First-principles data

## the gas-phase reaction MoH2Cp2 + Si(OH)(NH2)3 → MoH2(OSi(NH2)3)Cp + CpH, second reactant: a molecular model of a silanol on nitride; surface modeled: silicon nitride
PBE0-D3(BJ)//ωB97X-D3(BJ) results
remark: not checked against measurements
ΔH‡(298 K) relative to separated reactants on the singlet surface: 147.8 kJ/mol